Computed values

When orthorhombic MgCdHgS3 (space group Imm2) is calculated with PET-OMat-S (machine-learned potential) (remark: without LO-TO splitting), the highest Γ-point phonon frequency is 331 cm^-1.